Computed values

1. CH$_{3}$CH$_{2}$CH$_{2}$(ads) → CH$_{3}$CHCH$_{2}$(ads) + H(ads) on NiSi(010) (Ni/Si termination, b < a < c): RPBE//rev-vdW-DF2 activation barrier relative to the adsorbed reactant 1.29 eV
2. a-HfO$_{2}$ slab with 6.7 surface OH per nm², reaction O-H* + Ru(cymene)(chd) → O-Ru(chd)(cymene·H)* (Ru(cymene)(chd) = (1,3-cyclohexadiene)(p-cymene)ruthenium), 1.19 nm² supercell, gas pressure 10 Pa: transition-state theory on HSE06-D3(BJ)//r2SCAN+rVV10 (remark: r2SCAN+rVV10 missed its lab check on sticking probabilities; a lower path may exist; one patch of a glass that a learned potential made; the product can fall back, so it assumes a further step that takes 1 s; with estimated vibrations) base-10 logarithm of the per-site net rate in s⁻¹ at 150 °C, assuming no competing reactions -20.7, base-10 logarithm of the per-site net rate in s⁻¹ at 250 °C, assuming no competing reactions -17.0, base-10 logarithm of the per-site net rate in s⁻¹ at 350 °C, assuming no competing reactions -15.6, base-10 logarithm of the per-site net rate in s⁻¹ at 450 °C, assuming no competing reactions -15.7
3. methylated a-SiO$_{2}$ (SiOCH model) with 2.8 Si-CH$_{3}$ and 1.4 OH per nm², bis(ethylcyclopentadienyl)ruthenium adsorbed on a full inhibitor layer of HCOOH (bound by HCOOH + OH* → CHO2* + H2O; 1.4 per nm²), supercell area of 1.45 nm²: transition-state theory on rev-vdW-DF2//r2SCAN+rVV10 (remark: not checked against measurements; one patch of a glass that a learned potential made; the slab may have a lower form; with estimated vibrations) log10 of the molecular desorption rate constant in s⁻¹ at 150 °C 12.3
4. MgO (Fm-3m), Cu on Mg's site: r²SCAN (remark: the spin is unsure) unpaired electron count at charge +2 1, unpaired electron count at charge +1 2, unpaired electron count at charge 0 1, unpaired electron count at charge -1 0.0, local magnetic moment on the Cu atom in charge state +2, within its PAW sphere 0.47 μ_B, local magnetic moment on the Cu atom in charge state +1, within its PAW sphere 0.92 μ_B
5. Ga-Zn-O in the amorphous phase (Ga:Zn at. ratio 1:1), O atom (bonded to 2 Ga and 1 Zn; 2.93 Å from the defect) at an O vacancy (charge 0; the missing O was bonded to 2 Ga and 2 Zn; nearest metals Ga at 1.4 Å, Ga at 1.6 Å, Zn at 2.3 Å, Zn at 2.8 Å and Zn at 2.9 Å): HSE06 on r2SCAN geometries (remark: such values missed their lab check; a learned potential made the glass) electric quadrupole coupling constant C_Q of the O-17 nucleus 5.86 MHz
6. interstitial O in a stack of amorphous HfO2 between TiN(111) electrodes with 5.2 more O per nm², 1.3 Å from the electrode's outer plane at interface 2, 8.6×10¹³ per cm²: r²SCAN (remark: one site in one model; the defect moves or rebonds away from this site; includes a wider rearrangement of the stack; not checked against measurements) defect formation energy at the electrode Fermi level, referenced to O$_{2}$ molecules -6.88 eV
7. Mo (Im-3m), Mo vacancy: RPBE + defect scattering theory residual resistivity per atomic percent in the dilute limit 5.63 μΩ cm per at.%
8. Mg-doped monoclinic ZrO$_{2}$ (P21/c) with Mg on 3.12% of cation sites and charge-compensating vacancies on 1.56% of O sites, in-plane lattice fixed to the polar phase's (001) plane at +2% biaxial strain, most stable orientation of this phase, one Zr$_{31}$MgO$_{63}$ special quasirandom structure: r2SCAN+rVV10 cell volume per cation 35.18 Å3, in-plane film stress, averaged over the two in-plane directions (tensile > 0) 0.2 GPa